Simulation summary

formula  symmetry  case  functional  remark  result
diamond (carbon)  -  complex of magnesium on a lattice site and a single vacancy, in its lowest form at each charge  r2SCAN  the spin is unsure  (-/2-) charge transition level above the VBM 2.55 eV; ∂(ε(-1/-2) − E_VBM)/∂P 1 meV/GPa; ∂(E_CBM − ε(-1/-2))/∂P 4 meV/GPa
galena (PbS)  Fm-3m  interstitial C  HSE06  a lower state may be missing; spin-orbit coupling matters here, and is left out; a charge may not be stable; this method missed its lab check  (4+/3+) charge transition level above the VBM 0.29 eV; (4+/3+) charge transition level below the CBM 0.52 eV; (0/-) charge transition level above the VBM 0.62 eV; (0/-) charge transition level below the CBM 0.18 eV; (-/2-) charge transition level above the VBM 0.64 eV; (-/2-) charge transition level below the CBM 0.17 eV